Simulation summary

With DFT-r2SCAN, we obtain for MnFe3Pb4 (space group R3) a DOS near E_F (about ±0.2 eV) of 0.649 states/eV per atom, a spin polarisation in the vicinity of the Fermi level of -38.57 % and a maximum spin magnetic moment on a single atom of 3.804 Bohr magnetons.
Calculations on rhombohedral CoRhCl6 (space group R-3, no. 148) with DFT-r2SCAN yield a DOS near E_F (about ±0.2 eV) of 0.612 states/eV per atom, a spin polarisation in the vicinity of the Fermi level of -62.31 % and a maximum spin magnetic moment on a single atom of 2.629 Bohr magnetons.
With MGGAC, we obtain for triclinic Y3CuSe6 (space group P-1, no. 2) (+3% uniaxial strain parallel to [001]) a DOS near E_F (about ±0.2 eV) of 0.167 states/eV per atom.
With mBEEF, we obtain for trigonal PdAuSb2 (space group P-3m1, no. 164) (pressure: 1 GPa) a DOS near E_F (about ±0.2 eV) of 0.389 states/eV per atom and an average electron speed at the Fermi level of 8.028 10⁵ m/s.
With r2SCAN+D3(BJ), we obtain for Bi2Te3-type In2Te3 (space group R-3m) (+2.25% shear strain between [1-100] and [11-20]) a DOS near E_F (about ±0.2 eV) of 0.229 states/eV per atom, a strain-induced change in total energy of 1.166 meV per atom and a shear stress σ_s of 0.545 GPa.
With TM, we obtain for tetragonal Ti4FeNi3 (space group P4/mmm, no. 123) (at the lattice parameters of Ti4FePd3) a DOS near E_F (about ±0.2 eV) of 1.221 states/eV per atom.
Calculations on tetragonal ZnY2Cu2 (space group P4/mbm, no. 127) with DFT-HSE06 (remark: doubtful) yield a DOS near E_F (about ±0.2 eV) of 0.668 states/eV per atom.
Calculations on tetragonal Au2In4Sn (space group I4mm, no. 107) with TASK yield a DOS near E_F (about ±0.2 eV) of 0.396 states/eV per atom.
Calculations on hexagonal Hf4AuGeC2 (space group P-6m2, no. 187) with rev-vdW-DF2 yield a DOS near E_F (about ±0.2 eV) of 0.448 states/eV per atom.
Calculations on CuIn2Bi (space group R3m) (-1.2% biaxial strain in the (0001) plane) with DFT (LDA) yield a DOS near E_F (about ±0.2 eV) of 0.428 states/eV per atom and an average electron speed at the Fermi level of 9.091 10⁵ m/s.
With revTPSS, we obtain for tetragonal Ru3CoAl4 (space group I4/mmm, no. 139) (+0.5% (110) biaxial strain) a DOS near E_F (about ±0.2 eV) of 0.649 states/eV per atom.
Calculations on hexagonal Sc3FeGa3Ge2 (space group P-62m, no. 189) (-1% (10-10) biaxial strain) with DFT-r2SCAN yield a DOS near E_F (about ±0.2 eV) of 0.237 states/eV per atom, a strain-induced change in total energy of 2.459 meV per atom and a mean in-plane normal stress in the tension-positive convention of -2.294 GPa.
Calculations on tetragonal AuAg4 (space group I4/mmm, no. 139) with DFT-HSE06 yield a DOS near E_F (about ±0.2 eV) of 0.202 states/eV per atom.
Calculations on orthorhombic NbW (space group Cmmm, no. 65) with WC yield a DOS near E_F (about ±0.2 eV) of 0.645 states/eV per atom and an average electron speed at the Fermi level of 7.323 10⁵ m/s.
With DFT-HSE06, we obtain for tetragonal Hf5Ru3 (space group P4/mmm, no. 123) (at the lattice parameters of Ti5Ru3) a DOS near E_F (about ±0.2 eV) of 0.432 states/eV per atom, a Hill shear modulus of 158.1 GPa, a VRH-averaged elastic modulus E of 412.0 GPa, a second-order elastic constant C11 of 603.0 GPa, a second-order elastic constant C12 of 230.4 GPa and a second-order elastic constant C13 of 244.4 GPa.
Calculations on orthorhombic AgAl (space group Cmcm, no. 63) with DFT-PBEsol yield a DOS near E_F (about ±0.2 eV) of 0.269 states/eV per atom and an average electron speed at the Fermi level of 10.93 10⁵ m/s.